Calculated properties

Calculations on C substituting for Si (C_{Si}) in zinc blende Ge₀.₅Si₀.₅ [F4̄3m] (ordered crystal model, 1E20/cm3 uncharged defects, 300 K, relaxation-time approx.) with r²SCAN + T-matrix and Boltzmann transport (remark: this method missed its lab check; the real, disordered material conducts heat much less well) yield a phonon frequency at 50% cumulative lattice thermal conductivity of 1.8 THz and a phonon mean free path (MFP) at which cumulative κ reaches 50% of the total of 1000 nm.
Calculations on O solute at the Cu(111)∥BLG coincidence-lattice interface (0.66 nm² per solute atom, 12:13 coincidence of surface unit cells, 16.1° in-plane rotation, strain in graphene of -1.5% and -1.5%) with RPBE+D4 (remark: not checked against measurements; an idealized interface, with no sites tried inside the graphene) yield a solute trapping energy at the most stable trap site relative to an interstitial site in bulk Cu, negative if trapped of -1.94 eV.
With DD-PBE0 on HSE06 geometries, we obtain for the H-As pair (Hᵢ–As_{Si}) in low quartz (silica) (charge -1, spin 1/2, about C1 symmetry, nucleus: Si with 4 O at 1.60 to 1.63 Å, 3.04 Å from the atom with the most spin) (remark: this charge is never the stable one; the isotropic part lacks core polarization) a Si-29 contact hyperfine constant of -10.7 MHz and a ²⁹Si anisotropic hyperfine parameter b (with A∥ = a + 2b) of -0.99 MHz.
Calculations on interstitial Al in monoclinic HfO2 [P21/c] with HSE06 (remark: a lower state may be missing; the host's gap may be too narrow; this method missed its lab check) yield a transition level ε(3+/+) measured from the VBM of 4.42 eV and a transition level ε(3+/+) measured down from the CBM of 1.26 eV.
Calculations on gaseous FeF3 (name: iron trifluoride) with ωB97M-V//ωB97X-D3(BJ) yield a contribution of fluorine 2p atomic orbitals to the molecular orbital that loses an electron on vertical ionization of 66 %, a contribution of iron 3d atomic orbitals to the molecular orbital that loses an electron on vertical ionization of 32 % and an RMS radius of the orbital vacated by vertical ionization of 1.5 Å.
With optB88-vdW//rev-vdW-DF2, we obtain for the reaction SiBrI2* → SiBrI* + I* on Si-terminated tetragonal WSi2(112) (remark: not checked against measurements) an energy change of the surface reaction, each species adsorbed on its own of -0.57 eV.
Calculations on an F atom (bonded to Si of the surface; one of 2 alike) of reacted SF6 (split into F4S (with no bond to the surface) and 2 × F (on Si)) on H-covered Si(100)-p(2×1) with all dimers doubly occupied (one H per dimer Si) (adsorption density 0.85 nm⁻²) with r²SCAN+rVV10 (remark: other products may be lower) yield a F–Si bond length to the surface of 1.60 Å and a z coordinate relative to the highest non-hydrogen atom of the slab without adsorbate of 1.2 Å.
Calculations on the initial uptake of tetrakis(dimethylamido)hafnium with no inhibitor on bare W(110) versus amorphous TiO2 with 4.1 OH per nm² (precursor at 10 Pa) with transition-state theory on r²SCAN+rVV10 (no better than guessing on published processes) (remark: this method missed its lab check on sticking probabilities; first steps on ideal surfaces, not a film's selectivity; one patch of a glass that a learned potential made; this approach missed its lab check on selectivity; uptake on W(110) may be too high) yield an orders of magnitude by which uptake on W(110) is faster than on TiO₂ at 150 °C of 0.0, an orders of magnitude by which uptake on W(110) is faster than on TiO₂ at 250 °C of 0.0 and an orders of magnitude by which uptake on W(110) is faster than on TiO₂ at 350 °C of 0.0.